Calculated properties

Compound	Symmetry	Functional	Result
KSrReH<sub>9</sub> (potassium strontium rhenium hydride)	Pnma, #62	HSE	computed band gap including spin-orbit coupling 0.00 eV
La-Au-Zn-Ga compound La<sub>2</sub>Au<sub>3</sub>ZnGa<sub>4</sub>	P-4m2, #115	r²SCAN	perceptual lightness L* 79; CIELAB a* (+ red, − green) -1; CIE 1976 b* coordinate 6; CIE 1976 a,b chroma 6
Ca-Zr-Zn compound CaZr<sub>2</sub>Zn<sub>9</sub>	R-3m, #166	r²SCAN	closest Zn–Zn contact distance 2.57 Å; shortest Zr–Zn distance 2.98 Å; shortest Ca–Zn distance 3.03 Å
Pt-Cu-Ga compound Pt<sub>5</sub>Cu<sub>2</sub>Ga	Pbam, #55	r²SCAN	Re ε<sub>r</sub> at 633 nm wavelength -13; imaginary part of the dielectric function at 633 nm 20
TiGaAl2	P4/mmm	r²SCAN	number of 3d electrons per titanium atom in filled states 3.2; occupied Ti 3d band centre relative to E<sub>F</sub> -2.20 eV; number of 4s electrons per gallium atom in filled states 1.0; occupied Ga 4s band centre relative to E<sub>F</sub> -7.51 eV; number of 4p electrons per gallium atom in filled states 2.3; occupied Ga 4p band centre relative to E<sub>F</sub> -4.35 eV
KGdGe2O6	C2/c	r²SCAN	net magnetic moment μ 0.00 μB/atom
C<sub>6</sub>H<sub>12</sub>N<sub>2</sub>O<sub>4</sub>	P2<sub>1</sub>, #4	r2SCAN+rVV10	shortest H–O distance 1.00 Å; shortest H–N distance 1.02 Å; shortest C–H distance 1.09 Å; shortest C–O distance 1.24 Å
Ba<sub>3</sub>SeO<sub>6</sub>	R-3, #148	r2SCAN shifted to the HSE06 gap	lowest photon energy with direct absorption coefficient α<sub>dir</sub> ≥ 1 μm⁻¹ 5.21 eV; computed E<sub>onset</sub> − E<sub>g</sub> 0.54 eV; lowest photon energy with direct absorption coefficient α<sub>dir</sub> ≥ 10 μm⁻¹ 5.89 eV; linear absorption coefficient (direct transitions, 589 nm) 0.00 per μm; ideal solar cell efficiency for a 0.5 μm thick absorber with direct absorption only 0.0 %
Mg2Pd3Ag2	R-3m	r²SCAN	interband part of Im ε(ω) at a photon energy of 3 eV 7.5; interband part of Im ε(ω) at a photon energy of 5 eV 3.4
FeRhGe (iron rhodium germanide)	P4/nmm, #129	r²SCAN	⟨V<sub>Bader</sub>⟩(Fe) 10.9 Å³; ⟨V<sub>Bader</sub>⟩(Rh) 16.4 Å³; ⟨V<sub>Bader</sub>⟩(Ge) 13.4 Å³
SrAg3Ge	P4/nmm	r²SCAN	computed E<sub>g</sub> 0.00 eV
Co-Ru-Al compound Co<sub>4</sub>RuAl<sub>5</sub>	P4/mmm, #123	r²SCAN	net magnetic moment μ 0.00 μB/atom